DFT results

CaNiSi2, (11-20) film, about 8 Å thick (on the ordered crystal's own axes) by HSE03+SOC → density of states within about 0.2 eV of the Fermi energy 0.313 states/eV per atom
TiNiAl2 in P3m1, No. 156, neutral O at an interstitial site, 36-atom simulation cell by r2SCAN meta-GGA → max. displacement of host atoms 0.299 Å
Ca2CdAg in P4/mmm by PET-OMat-S (machine-learned potential) → volume 27.3 Å^3/atom
Al2B4N5As in R3, Cd substituting for Al (site 2 of 2), 1 in 8 by DFT (PBEsol) → substitution energy 5.30 eV
Ti2Nb4Ni9 in Cm, No. 8 by HSE12 → calculated energy gap 0.00 eV
NiBi2O6 in P42/mnm, No. 136 by DFT (PBEsol) → cell length a 4.804 Å, unit-cell edge length c 9.772 Å, density ρ 8.434 g/cc, ⟨d_NN⟩ 1.991 Å, shortest nearest-neighbor distance 1.933 Å
In6AlGa3P10 in C2, No. 5 by DFT (PBEsol) (remark: doubtful: it relaxed to a cell whose proportions differ from the given one's by over 8%) → volume 23.2 Å^3/atom
Na5HCl4 in I4/mmm, No. 139, neutral Na vacancy (next to 2 Cl and 4 H), 30-atom simulation cell by HSE06 hybrid DFT (remark: doubtful: differences from other cells or methods may come from unequal k-meshes, smearings or other settings) → maximum site-projected spin moment 0.379 μB
HgAlSCl(11-20) surface in P3m1, No. 156, 9.1 Å thick film by HISS+SOC (remark: doubtful: it includes the strain energy of another functional's geometry) → γ_surf 0.17 J m⁻²
TiMnCoGe(110) surface in F-43m, No. 216, 8.1 Å thick film by DFT (PBEsol) → magnetic moment per atom 0.34 μB/atom
potassium peroxide in Cmce, No. 64 by r2SCAN meta-GGA → heat of formation -1.18 eV per atom [measured: formation enthalpy = -494.1 kJ/mol for K2O2 (298.15 K)]
PdSbF6 in Fm-3m, neutral Sb vacancy, 32-atom cell, from the pure elements by r²SCAN+SOC → ΔE_f 6.79 eV
ScInZnSe3(100) surface in P21/m, No. 11, 14.6 Å thick film by sX-LDA → ionisation energy 5.36 eV
Ba2In in Pnma, (010) surface, 8.8 Å film by DFT-LDA → workfunction 2.75 eV
CuAg3Pb2Te6 in P1, No. 1 by DFT (PBEsol) → calculated energy gap 0.00 eV
hafnium germanate(100) surface in P-421m, No. 113, 9.2 Å thick film by r2SCAN meta-GGA → calculated energy gap 3.74 eV